First-principles data

Ti2N2O in I4/mmm, no. 139
functional: SevenNet-l3i5 (machine-learned potential)
C44: 22.14 GPa
Hill-averaged Poisson ratio: 0.420
isotropic aggregate VP: 8.265 km s⁻¹
polycrystalline transverse sound velocity: 3.064 km s⁻¹
Debye temperature derived from elastic moduli: 425.8 K

LaPtSiN in P4/nmm, no. 129
functional: r2SCAN-L
mean atomic volume: 17 Å³/atom

ZrIn2Al in I4/mmm, no. 139
functional: SCAN+rVV10
DOS within ~0.2 eV of EF: 0.320 states/eV per atom
average band velocity magnitude at EF: 6.828 10⁵ m/s

Ba2PtCu in R3m, no. 160
functional: r²SCAN
mean atomic volume: 37 Å³/atom

barium orthothiosilicate (Ba2SiS4) in P21/m, no. 11
functional: HSE
mean atomic volume: 27 Å³/atom

Cd8S6TeSe in Pm, no. 6
functional: MACE-MPA-0 (machine-learned potential)
GH: 14.32 GPa
isotropic Young's modulus in the Voigt–Reuss–Hill (VRH) scheme: 38.92 GPa
Hill-averaged Poisson ratio: 0.359
isotropic aggregate VP: 3.672 km s⁻¹
polycrystalline transverse sound velocity: 1.722 km s⁻¹
Debye temperature derived from elastic moduli: 190.3 K

TlHBr in Immm, no. 71
functional: GGA-PBEsol
remark: doubtful
mean atomic volume: 31 Å³/atom

Ni2Cu2Al in I4/mmm, no. 139, +1% biaxial strain parallel to (001)
functional: GGA-PBEsol
remark: without LO-TO splitting
maximum zone-center phonon frequency (no LO-TO splitting): 331 cm⁻¹